HSE12 run on monoclinic hafnium(IV) oxide (P21/c), (1 1 0) facet, film 10.8 angstroms in thickness finished: calculated band gap = 5.70 eV; vs experiment: bulk HfO2 (monoclinic, P21/c): band gap = 5.7 eV
PET-OMat-S (machine-learned potential) run on monoclinic AgPdV (C2/c) finished: volume = 15.2 Å³/atom
r2SCAN run on stannite Cu2HgSiTe4, Sn dopant on a Te site (Sn_Te), 1 of 16 replaced finished: substitution energy = 1.51 eV
HSE12 run on BiCuO3, (100)-oriented film, about 10 Å thick, orientation given in the ordered crystal's axes, with arsenic in place of the outermost bismuth (remark: doubtful: this k-mesh is coarse for a metal) finished: electron affinity = 6.67 eV
BEEF-vdW run on tetragonal NiRh4 (I4/m), neutral Ni-on-Rh antisite defect (Ni_Rh), Rh-rich limit, 30-atom supercell (remark: doubtful: it includes the strain energy of another functional's geometry) finished: defect formation energy = -0.23 eV
HSEsol run on Si5C7 (Pmm2), Bi substituting for Si (site 4 of 5), 1 in 20 finished: density of states within about 0.4 eV of the Fermi level = 0.117 states/eV per atom
HSE06 run on trigonal Cd2HgMg3S6 (P3m1), Ga dopant on a Hg site (Ga_Hg), 1 of 4 replaced (remark: doubtful) finished: net spin moment of the cell = 0.500 μB, largest spin moment on one atom = 0.053 μB
HSEsol+SOC run on trigonal AuBi2Ni (P-3m1), (10-10) facet, film 15.0 angstroms in thickness finished: calculated band gap = 0.00 eV
HSE06 run on hexagonal GePt2Y (P63/mmc), neutral Pt-on-Ge antisite defect (Pt_Ge), relative to the pure elements, supercell of 32 atoms (remark: doubtful: it includes the strain energy of another functional's geometry) finished: defect formation energy = 1.00 eV
r2SCAN run on trigonal AuCoCuSn3 (P-3m1), Pd dopant on a Cu site (Pd_Cu), 1 of 6 replaced finished: density of states within about 0.4 eV of the Fermi level = 0.495 states/eV per atom
PBEsol run on orthorhombic CaIn4MgNi2 (Amm2), Ba dopant on a Ca site (Ba_Ca), 1 of 4 replaced finished: density of states within about 0.4 eV of the Fermi level = 0.423 states/eV per atom
MS0 run on hexagonal Ge2In3RuY3 (P-62m), (10-10) facet, film 6.3 angstroms in thickness (remark: doubtful: it includes the strain energy of another functional's geometry) finished: surface energy = 1.16 J/m2
rVV10 run on monoclinic S4Te2W3 (Cm), two-dimensional crystal, 2-layer stack finished: calculated band gap = 0.36 eV
HISS+SOC run on monoclinic BBaCuSe3 (C2/m), (0 0 1) facet, film 7.1 angstroms in thickness finished: calculated band gap = 2.33 eV
HSE06 run on orthorhombic BCCo5Ga (Imm2) (remark: doubtful: it relaxed to a cell whose proportions differ from the given one's by over 8%) finished: volume = 10.1 Å³/atom
r2SCAN run on hexagonal Ag6BaSr2 (P6/mmm), (10-10) facet, film 14.2 angstroms in thickness finished: surface energy = 0.72 J/m2
MS-PBEl run on orthorhombic Au4MgTi (Cmmm), (0 1 0) facet, film 4.3 angstroms in thickness finished: density of states within about 0.2 eV of the Fermi level = 1.053 states/eV per atom
r2SCAN+D3(BJ) run on monoclinic InS6Sb3 (P21/m), two-dimensional crystal, 1 monolayer finished: electron affinity = 4.55 eV
r2SCAN+SOC run on trigonal In3Pd2 (P-3m1), Pb dopant on an In site (Pb_In) (6-fold site), Pb doping level: 11.1% finished: density of states within about 0.4 eV of the Fermi level = 0.282 states/eV per atom
r2SCAN run on Li4OsH6 (R-3c), neutral Os vacancy, 44-atom cell (remark: doubtful: the run may have ended in a false, metastable or unconverged electronic or spin state) finished: calculated widest gap near the Fermi level = 3.102 eV, calculated gap between filled and empty levels = 0.000 eV
PBEsol run on monoclinic C4Ta2Ti3 (C2/m), Nb dopant on a Ta site (Nb_Ta), 1 of 6 replaced finished: density of states within about 0.4 eV of the Fermi level = 0.331 states/eV per atom
r2SCAN+D3(BJ)-ATM run on orthorhombic Ba3O9SnTi2 (Cmm2), neutral Sn-on-Ti antisite defect (Sn_Ti), relative to the pure elements, supercell of 30 atoms finished: defect formation energy = 4.75 eV
r2SCAN run on orthorhombic O8Ti2VW (Cmmm) (remark: not the ground state) finished: density of states within about 0.4 eV of the Fermi level = 0.330 states/eV per atom, spin polarisation near the Fermi level = 59.00 %, largest spin moment on one atom = 1.822 μB
PBEsol run on rhombohedral Ag3Al (R-3m), (11-20) facet, film 7.2 angstroms in thickness finished: density of states within about 0.2 eV of the Fermi level = 0.254 states/eV per atom
LDA run on tetragonal Ag8Ge (I4/mmm), (1 0 0) facet, film 12.9 angstroms in thickness finished: work function = 4.62 eV
PET-MAD-S 1.6 (machine-learned potential) run on monoclinic AuCuS3Se (P21/m) finished: energy of formation = -0.12 eV/atom
HSE06 run on tetragonal C2CuK (P4/mmm) finished: lattice constant a = 4.322 Å, lattice constant c = 4.956 Å, density = 2.273 g/cm³, mean distance to the nearest neighbour = 1.865 Å, mean distance from C to its nearest neighbour = 1.242 Å
PET-MAD-S 1.6 (machine-learned potential) run on cubic MoTiV2 (Fm-3m), (1 1 0) facet, film 4.3 angstroms in thickness finished: surface energy = 2.53 J/m2
HSE06 run on Zn4STe3 (Amm2), neutral Te-on-Zn antisite (next to 1 S and 3 Te), 32-atom cell finished: calculated widest gap near the Fermi level = 1.308 eV, calculated gap between filled and empty levels = 1.308 eV
PBEsol run on tetragonal AuMnZn2 (I-4m2), (1 0 0) facet, film 6.0 angstroms in thickness finished: surface energy = 1.44 J/m2
vdW-DF2 run on trigonal Hf2S10TiV2 (P-3m1) finished: density of states within about 0.4 eV of the Fermi level = 0.371 states/eV per atom, spin polarisation near the Fermi level = 72.60 %, largest spin moment on one atom = 1.187 μB
vdW-DF-cx run on hexagonal CSb3Zr5 (P63/mcm) finished: density of states within about 0.4 eV of the Fermi level = 0.552 states/eV per atom